DFT results

[HSE06 on r2SCAN geometries] amorphous phase of In-Ga-Zn-O with 3:1:2 cation stoichiometry, Zn atom (neighbours O at 1.95, 1.96, 2.00 and 2.08 Å; nearest metal Zn at 2.97 Å; 2.32 Å from the defect) at interstitial H (charge +1; as a hydroxyl; nearest metals Zn at 2.3 Å, Zn at 2.3 Å, In at 2.6 Å, In at 2.9 Å and In at 3.0 Å) (remark: such values missed their lab check; a learned potential made the glass): quadrupole coupling C_Q of ⁶⁷Zn = 27.8 MHz, field-gradient asymmetry η = 0.20
[r2SCAN] amorphous InGaZnO4 (cooled at 270 K/ps), Zn atom (bonded to 5 O; to 4 O without the defect; 3.02 Å from the defect) at an O vacancy (charge +2; the missing O was bonded to 1 Ga and 2 Zn; nearest metals Ga at 2.0 Å, Ga at 3.0 Å, Zn at 3.0 Å, Zn at 3.0 Å and Ga at 3.1 Å) (remark: such values missed their lab check; a learned potential made the glass; includes a lasting rearrangement of the glass): quadrupole coupling C_Q of ⁶⁷Zn = 15.2 MHz, field-gradient asymmetry η = 0.39
[HSE06 on r2SCAN geometries] amorphous phase of In-Ga-Zn-O with 1:3:2 cation stoichiometry, Zn atom (neighbours O at 1.87, 1.97, 1.99 and 2.00 Å; nearest metal Zn at 3.08 Å; 2.41 Å from the defect) at interstitial H (charge +1; as a hydroxyl; nearest metals Zn at 2.4 Å, In at 2.4 Å, Zn at 2.5 Å, Zn at 2.7 Å and Zn at 2.7 Å) (remark: such values missed their lab check; a learned potential made the glass): quadrupole coupling C_Q of ⁶⁷Zn = 32.5 MHz, field-gradient asymmetry η = 0.42
[LAK on r2SCAN geometries] amorphous phase of In-Ga-Zn-O with 5:1:3 cation stoichiometry, Zn atom (bonded to 4 O; 3.03 Å from the defect) at interstitial H (charge +1; as a hydroxyl; nearest metals Zn at 2.6 Å, In at 2.8 Å, Zn at 2.8 Å, In at 2.9 Å and Ga at 3.0 Å) (remark: such values missed their lab check; a learned potential made the glass; includes a lasting rearrangement of the glass): quadrupole coupling C_Q of ⁶⁷Zn = 24.0 MHz
[r2SCAN with semicore states] amorphous phase of In-Ga-Zn-O with 1:3:6 cation stoichiometry, Zn atom (bonded to 4 O at 1.91 to 2.05 Å) (the higher in coupling of 2 such), quenched, defect-free, sample ID 4 (remark: such values missed their lab check; a learned potential made the glass): quadrupole coupling C_Q of ⁶⁷Zn = 35.4 MHz
[r2SCAN with semicore states] amorphous phase of In-Ga-Zn-O with 2:1:1 cation stoichiometry, Zn atom (bonded to 4 O at 1.88 to 2.06 Å) (the lower in coupling of 2 such), quenched, defect-free, sample ID 3 (remark: such values missed their lab check; a learned potential made the glass): quadrupole coupling C_Q of ⁶⁷Zn = 20.5 MHz
[r2SCAN with semicore states] a-InZnO (In:Zn = 1:3), Zn atom (bonded to 4 O at 1.92 to 2.05 Å), quenched, defect-free, sample ID 1 (remark: such values missed their lab check; a learned potential made the glass): quadrupole coupling C_Q of ⁶⁷Zn = 17.7 MHz
[LAK on r2SCAN geometries] a-GaZnO (Ga:Zn = 1:2), Zn atom (bonded to 3 O and 1 H; to 4 O without the defect; 1.56 Å from the defect) at an O vacancy holding one H (charge -1; as H on metal; the missing O was bonded to 2 Ga and 1 Zn; nearest metals Zn at 1.6 Å, Ga at 1.8 Å, Zn at 3.0 Å, Ga at 3.2 Å and Zn at 3.3 Å) (remark: such values missed their lab check; a learned potential made the glass; metals trap two of the electrons, and in HSE06 such forms are almost never as stable as charge +1): quadrupole coupling C_Q of ⁶⁷Zn = -18.5 MHz
[r2SCAN] a-InZnO (In:Zn = 1:1), Zn atom (neighbours O at 1.90, 1.95 and 2.00 Å; H at 1.69 Å; nearest metal In at 3.06 Å; 1.69 Å from the defect) at interstitial H (charge -1; as H on metal; nearest metals Zn at 1.7 Å, In at 1.8 Å, Zn at 2.5 Å, In at 2.8 Å and Zn at 3.3 Å) (remark: such values missed their lab check; a learned potential made the glass; usually not the lowest form at this charge): quadrupole coupling C_Q of ⁶⁷Zn = -17.7 MHz, field-gradient asymmetry η = 0.88
[LAK on r2SCAN geometries] a-GaZnO (Ga:Zn = 1:5), Zn atom (bonded to 3 O; 3.33 Å from the defect) at an O vacancy holding one H (charge +1; as H on metal; the missing O was bonded to 4 Zn; nearest metals Zn at 1.7 Å, Zn at 2.1 Å, Zn at 2.7 Å, Zn at 2.7 Å and Ga at 3.2 Å) (remark: such values missed their lab check; a learned potential made the glass): quadrupole coupling C_Q of ⁶⁷Zn = 43.5 MHz
[LAK on r2SCAN geometries] amorphous phase of In-Ga-Zn-O with 4:2:3 cation stoichiometry, Zn atom (bonded to 5 O; to 4 O without the defect; 2.48 Å from the defect) at interstitial H (charge +1; as a hydroxyl; nearest metals Zn at 2.5 Å, Zn at 2.5 Å, In at 2.5 Å, Ga at 2.8 Å and Ga at 2.8 Å) (remark: such values missed their lab check; a learned potential made the glass): quadrupole coupling C_Q of ⁶⁷Zn = 30.8 MHz
[r2SCAN with semicore states] amorphous phase of In-Ga-Zn-O with 1:1:2 cation stoichiometry, Zn atom (bonded to 4 O at 1.96 to 2.04 Å), quenched, defect-free, sample ID 1 (remark: such values missed their lab check; a learned potential made the glass): quadrupole coupling C_Q of ⁶⁷Zn = 10.0 MHz